crystal; space group; case; method; remark; result
TaRu5Si4; P4/mmm; -; r2SCAN; -; heat of formation -0.62 eV/atom
Cu2ZrTe3; C2/m; -; r2SCAN; doubtful: it includes the strain energy of another functional's geometry; heat of formation -0.60 eV/atom
zinc-blende beryllium oxide(1 1 0) slab; -; 8.1 Å slab; r2SCAN; -; γ_surf 1.66 J/m2
Ba4PdCuZn2; P-6m2; Pd-site In (In_Pd), substituted fraction x = 1/4; rev-vdW-DF2; -; D(E) averaged from about 0.4 eV below to about 0.4 eV above EF 0.817 states/eV per atom
CmO2(1 1 1) slab; Fm-3m; 9.3 Å slab; PBEsol; -; maximum spin magnetic moment on a single atom 5.756 μB
Mg2Sc2Ir4B; I4/mmm; Mg-site Cd (Cd_Mg), substituted fraction x = 1/8; PBEsol; -; ΔE_sub 0.75 eV
vanadium (V); Pm-3n; (0 0 1) surface plane, 11.2 Å slab; WC; -; D(E) averaged from about 0.2 eV below to about 0.2 eV above EF 1.507 states/eV per atom
Co3Ni2O8; C2/m; -; r2SCAN; -; volume 9.2 Å³/atom
Hf2Zr5NbN8; P2/m; -; r2SCAN; -; "length of lattice vector a 6.441 Å; unit-cell edge length b 4.548 Å; c 7.200 Å"
MgPdAuZn; F-43m; (110) surface, 13.3 Å film; LDA; -; D(E) averaged from about 0.2 eV below to about 0.2 eV above EF 0.402 states/eV per atom
Ge6SnSe8; R-3; nanosheet, layer count 2; SOGGA; -; electron affinity (EA) 4.71 eV
InAl3P2As2; P3m1; neutral P-on-Al antisite (P_Al) (next to 4 P), 32-atom supercell, referenced to the pure elements; vdW-DF2; -; defect formation energy 3.02 eV
Na4OI2; I4/mmm; (100) surface, 9.3 Å film; r2SCAN+D4; -; γ_surf 0.34 J/m2
TaNbWRu(1 1 0) slab; F-43m; 4.5 Å slab; r2SCAN; -; D(E) averaged from about 0.2 eV below to about 0.2 eV above EF 1.037 states/eV per atom
Ta2NbAl2; -; (100) slab, ~14 Å thick, indexed on the ordered crystal's axes; rMS-RPBEl; -; WF 4.22 eV
L12 TiCo3; Pm-3m; Ni substituting for Ti, 1 in 8; PBEsol; -; "D(E) averaged from about 0.4 eV below to about 0.4 eV above EF 1.203 states/eV per atom; spin polarisation in the vicinity of the Fermi level -49.85 %; total spin magnetic moment of the cell 24.76 μB; maximum spin magnetic moment on a single atom 1.254 μB"